First-principles data

| formula | theory | remark | result |
|---|---|---|---|
| monoclinic CuAl(11-2)/orthorhombic P2O5(100) interface | r²SCAN+rVV10 with HSE06 band edges | this method failed a lab check: a barrier's change between two metals on one substrate | electron barrier 0.506 eV; hole barrier 7.10 eV |
| hexagonal Ti2AlC(0001)/orthorhombic AlGaN2(010) [wurtzite (10-10)] interface | r²SCAN+rVV10 with HSE06 band edges | this method failed a lab check: a barrier's change between two metals on one substrate | electron barrier 1.60 eV; hole barrier 2.79 eV |
| CoAl(110) coating on Sr-terminated SrHfO3(101) (orthorhombic perovskite structure) | r²SCAN+rVV10 with HSE06 band edges | - | electron barrier 2.13 eV |
| amorphous La1O1.09N0.27 on GaN | r²SCAN with hybrid band edges | a learned potential made the glass; this method failed a lab check: barrier for electrons | electron barrier 0.780 eV |